{"compound": "rhombohedral KLuS2(10-14) grown on rhombohedral GeTe(11-20)", "method": "r2SCAN+rVV10 with HSE06 band edges", "valence band offset Ev(KLuS2) − Ev(GeTe) [eV]": -1.38, "conduction band offset Ec(KLuS2) − Ec(GeTe) [eV]": 1.20}
{"compound": "cubic Na3OCl(100) grown on tetragonal AlInP2(100) [zincblende (110)], lattice match 2", "method": "r2SCAN+rVV10 with HSE06 band edges", "valence band offset Ev(Na3OCl) − Ev(AlInP2) [eV]": -1.01, "conduction band offset Ec(Na3OCl) − Ec(AlInP2) [eV]": 0.468}
{"compound": "tetragonal Bi2OS2(001) grown on trigonal HfSe2(0001)", "method": "r2SCAN+rVV10 with HSE06 band edges", "valence band offset Ev(Bi2OS2) − Ev(HfSe2) [eV]": 0.297, "conduction band offset Ec(Bi2OS2) − Ec(HfSe2) [eV]": 0.238}
{"compound": "cubic CoCr2O4(100) grown on cubic TiPtGe(100)", "method": "r2SCAN+rVV10 with HSE06 band edges", "valence band offset Ev(CoCr2O4) − Ev(TiPtGe) [eV]": -1.85, "conduction band offset Ec(CoCr2O4) − Ec(TiPtGe) [eV]": 0.495}
{"compound": "tetragonal CaZnF4(001) grown on cubic Si(110), lattice match 4", "method": "r2SCAN+rVV10 with HSE06 band edges", "valence band offset Ev(CaZnF4) − Ev(Si) [eV]": -5.37, "conduction band offset Ec(CaZnF4) − Ec(Si) [eV]": 1.34}
{"compound": "Fd-3m MgSc2S4(110) on Fm-3m MgS(100)", "method": "r2SCAN+rVV10 with HSE06 band edges", "valence band offset Ev(MgSc2S4) − Ev(MgS) [eV]": -0.0690, "conduction band offset Ec(MgSc2S4) − Ec(MgS) [eV]": -1.30}
{"compound": "rhombohedral RbSmO2(10-14) grown on cubic ZnS(110)", "method": "r2SCAN+rVV10 with HSE06 band edges", "remark": "4f levels left out", "valence band offset Ev(RbSmO2) − Ev(ZnS) [eV]": -0.554, "conduction band offset Ec(RbSmO2) − Ec(ZnS) [eV]": 0.926}
{"compound": "cubic Ag2MoO4(110) grown on cubic BAs(110)", "method": "r2SCAN+rVV10 with HSE06 band edges", "valence band offset Ev(Ag2MoO4) − Ev(BAs) [eV]": -1.29, "conduction band offset Ec(Ag2MoO4) − Ec(BAs) [eV]": 0.448}
{"compound": "cubic MgSe2(100) grown on cubic Ag2O(100)", "method": "r2SCAN+rVV10 with HSE06 band edges", "valence band offset Ev(MgSe2) − Ev(Ag2O) [eV]": 0.384, "conduction band offset Ec(MgSe2) − Ec(Ag2O) [eV]": 2.02}
{"compound": "Fd-3m ZnAl2S4(111) on Fm-3m HfO2(111), fit 2", "method": "r2SCAN+rVV10 with HSE06 band edges", "valence band offset Ev(ZnAl2S4) − Ev(HfO2) [eV]": 1.74, "conduction band offset Ec(ZnAl2S4) − Ec(HfO2) [eV]": -0.283}
{"compound": "cubic HfO2(110) grown on cubic ZnGa2O4(110)", "method": "r2SCAN+rVV10 with HSE06 band edges", "valence band offset Ev(HfO2) − Ev(ZnGa2O4) [eV]": 0.632, "conduction band offset Ec(HfO2) − Ec(ZnGa2O4) [eV]": 1.64}
{"compound": "orthorhombic RuSb2(101) grown on cubic Sc2O3(100)", "method": "r2SCAN+rVV10 with HSE06 band edges", "valence band offset Ev(RuSb2) − Ev(Sc2O3) [eV]": 3.07, "conduction band offset Ec(RuSb2) − Ec(Sc2O3) [eV]": -2.10}
{"compound": "hexagonal InN(0001)B grown on rhombohedral Sb2Te3(0001), lattice match 2", "method": "r2SCAN+rVV10 with HSE06 band edges", "valence band offset Ev(InN) − Ev(Sb2Te3) [eV]": -0.0736, "conduction band offset Ec(InN) − Ec(Sb2Te3) [eV]": 0.399}
{"compound": "cubic RuGe(110) grown on cubic Ca3PN(110)", "method": "r2SCAN+rVV10 with HSE06 band edges", "valence band offset Ev(RuGe) − Ev(Ca3PN) [eV]": 0.528, "conduction band offset Ec(RuGe) − Ec(Ca3PN) [eV]": -0.540}
{"compound": "hexagonal BeO(10-10) grown on cubic SrSe(100)", "method": "r2SCAN+rVV10 with HSE06 band edges", "valence band offset Ev(BeO) − Ev(SrSe) [eV]": -2.67, "conduction band offset Ec(BeO) − Ec(SrSe) [eV]": 3.98}
{"compound": "monoclinic Cu2GeS3(010) grown on cubic TiNiSn(110)", "method": "r2SCAN+rVV10 with HSE06 band edges", "valence band offset Ev(Cu2GeS3) − Ev(TiNiSn) [eV]": -0.250, "conduction band offset Ec(Cu2GeS3) − Ec(TiNiSn) [eV]": 0.385}
{"compound": "cubic CaF2(111) grown on hexagonal GaN(0001)A", "method": "r2SCAN+rVV10 with HSE06 band edges", "valence band offset Ev(CaF2) − Ev(GaN) [eV]": -3.58, "conduction band offset Ec(CaF2) − Ec(GaN) [eV]": 2.71}
{"compound": "R-3c InF3(0001) on Fm-3m CaF2(111)", "method": "r2SCAN+rVV10 with HSE06 band edges", "valence band offset Ev(InF3) − Ev(CaF2) [eV]": -0.818, "conduction band offset Ec(InF3) − Ec(CaF2) [eV]": -3.87}
{"compound": "orthorhombic BaGeO3(001) grown on rhombohedral Sb2Te3(0001)", "method": "r2SCAN+rVV10 with HSE06 band edges", "valence band offset Ev(BaGeO3) − Ev(Sb2Te3) [eV]": -2.09, "conduction band offset Ec(BaGeO3) − Ec(Sb2Te3) [eV]": 3.21}
{"compound": "rhombohedral NaHoS2(10-14) grown on cubic BaSnO3(100)", "method": "r2SCAN+rVV10 with HSE06 band edges", "remark": "4f levels left out", "valence band offset Ev(NaHoS2) − Ev(BaSnO3) [eV]": 1.89, "conduction band offset Ec(NaHoS2) − Ec(BaSnO3) [eV]": 2.42}
{"compound": "hexagonal ZnO(10-10) grown on rhombohedral Al2O3(01-12)", "method": "r2SCAN+rVV10 with HSE06 band edges", "valence band offset Ev(ZnO) − Ev(Al2O3) [eV]": 1.48, "conduction band offset Ec(ZnO) − Ec(Al2O3) [eV]": -4.19, "measured": "the interface of ZnO with Al2O3: valence band offset 0 eV (in size, ZnO is Al-doped)"}
{"compound": "orthorhombic SrCaSn(100) grown on monoclinic TaON(100)", "method": "r2SCAN+rVV10 with HSE06 band edges", "valence band offset Ev(SrCaSn) − Ev(TaON) [eV]": 2.47, "conduction band offset Ec(SrCaSn) − Ec(TaON) [eV]": 0.0159}
{"compound": "hexagonal K3As(0001) grown on rhombohedral Al2O3(0001)", "method": "r2SCAN+rVV10 with HSE06 band edges", "valence band offset Ev(K3As) − Ev(Al2O3) [eV]": 4.13, "conduction band offset Ec(K3As) − Ec(Al2O3) [eV]": -3.34}
{"compound": "tetragonal MgAs4(103) grown on tetragonal Cu2ZnSnS4(100)", "method": "r2SCAN+rVV10 with HSE06 band edges", "valence band offset Ev(MgAs4) − Ev(Cu2ZnSnS4) [eV]": 0.355, "conduction band offset Ec(MgAs4) − Ec(Cu2ZnSnS4) [eV]": 0.428}